DFT results

freestanding (101)-oriented monoclinic HfO2 (P21/c) thin film with a thickness of 12 cation layers, bare surfaces by one-shot HSE06 on r2SCAN+rVV10 orbitals and geometries (remark: not checked against measurements; the k-mesh can miss a band edge) -> ionization energy averaged over both surfaces 7.04 eV, depth of the conduction band minimum below the vacuum level, averaged over both faces 1.51 eV, calculated band gap Eg (counting any surface states) 5.52 eV